First-principles data

Crystal; System; Functional; Remark; H–Si distance for the bond formed in the reaction, in the product [Å]; Interatomic distance of the newly created Si-Si bond in the reaction product [Å]
otherwise clean Si(001)-2×1; "reaction Si2H5* → SiH(SiH3)* + H* (decomposition of an adsorbed fragment; the group's H moves to a surface Si atom that is two bonds from its site, and its Si atom bonds to a surface Si atom that is two bonds from its site) at the two atoms of one dimer (Si-Si2H5 and Si-H), 2.36 nm² cell"; r2SCAN+rVV10; "a bare dimer is flat rather than buckled in some state; other bonds change too"; 1.49; 2.42